Calculated properties

formula	space group	system	method	remark	result
CuGaLaMg	F4̄3m	neutral Va(Ga) defect, 32-atom cell, μ_i = μ_i(pure element)	r2SCAN	doubtful	formation energy 1.09 eV
W4AlSe8	F-43m	-	PET-MAD-S 1.6 (machine-learned potential)	without LO-TO splitting	highest zone-center phonon 344 cm⁻¹
HfO₄Zn₂	Pbam	(010) surface, d_slab = 14.4 Å	r2SCAN	-	electron affinity 2.79 eV
LiMnSb	P4/nmm	neutral Sb(Mn) defect, 24-atom cell, μ_i = μ_i(pure element)	AM05	doubtful: it includes the strain energy of another functional's geometry	formation energy 0.73 eV
Cu₂Ge₃Sr₃	Cmcm	(110) surface, d_slab = 7.9 Å	PBEsol	-	work function 3.12 eV
CaLaPt₄	F4̄3m	Pd(Pt) defect, sublattice concentration 1/16	r2SCAN	-	lattice constant a 7.742 Å; mean distance from the doped site to its 6 nearest neighbours 2.738 Å; change in volume per atom 0.009 %
Y3In4	R-3	Zn substituting for In (8-fold site), 1 in 16	PBEsol	-	substitution energy 0.26 eV
AgBa₂Bi₂LiS₂Se₄	Amm2	-	PBEsol	-	formation energy -1.08 eV per atom
Co₄IrNb	F4̄3m	Mn(Co) defect, sublattice concentration 1/16	LDA	-	density of states within about 0.4 eV of the Fermi level 1.466 states/eV per atom; spin polarisation near the Fermi level -36.16 %; net spin moment of the cell 19.18 μB; largest spin moment on one atom 2.005 μB
Al₉Cu₂Pt₄	P3m1	neutral Va(Al) defect (site 8 of 9), simulation box of 45 atoms	r2SCAN	-	mean outward shift of the defect site's first shell of neighbours -0.069 Å; largest shift of a host atom 0.250 Å
Si₅Sn₂	C2/m	-	r2SCAN	-	volume 23.9 Å³ per atom
BaGaZn₃	I4mm	-	SOGGA	-	density of states within about 0.4 eV of the Fermi level 0.570 states/eV per atom
ordered GaP₀.₃₇₅As₀.₃₇₅Sb₀.₂₅	Amm2	Cd(Ga) defect (next to 4 As), sublattice concentration 1/16	HSE06	doubtful: it includes the strain energy of another functional's geometry	substitution energy 1.10 eV
BiCa₂LaO₆	R3̄	(112̄0) surface, d_slab = 6.0 Å	HISS+SOC	-	ionization energy 7.15 eV
B₁₂Hf	Fm3̄m	(001) surface, d_slab = 3.7 Å	PBEsol	-	surface energy 3.90 J/m²
GeSnTe₃	P3̄1m	neutral Sn(Ge) defect, 30-atom cell, μ_i = μ_i(pure element)	MACE-MPA-0 (machine-learned potential)	doubtful: it includes the strain energy of another functional's geometry	formation energy 0.14 eV
Cu2Ge	P4/nmm	-	r2SCAN	-	density of states within about 0.2 eV of the Fermi level 0.331 states/eV per atom
AlGa₂LaMg	I4̄m2	neutral La(Mg) defect, simulation box of 25 atoms	r2SCAN	-	density of states within about 0.4 eV of the Fermi level 0.456 states/eV per atom
YSi	P21/m	-	r2SCAN	-	bulk modulus 93 GPa
N₂Ti₃Zn	P6₃/mmc	neutral Va(Zn) defect, simulation box of 48 atoms	r2SCAN	-	density of states within about 0.4 eV of the Fermi level 0.545 states/eV per atom
Fe3Ge	Fm-3m	(110) surface, 6.0 Å film	r2SCAN	doubtful	spin polarisation near the Fermi level -52.04 %
BaS₂Sr₂Te	Cc	-	HSE06	-	elastic Debye temperature 250.6 K
CoF₆Rb₂	Fm3̄m	-	PBEsol	-	density of states within about 0.4 eV of the Fermi level 0.478 states/eV per atom; spin polarisation near the Fermi level -94.36 %; largest spin moment on one atom 0.801 μB
Bi2Sb4SeTe8	-	sheet	HISS	-	calculated widest gap near the Fermi level 1.300 eV; calculated gap between filled and empty levels 1.300 eV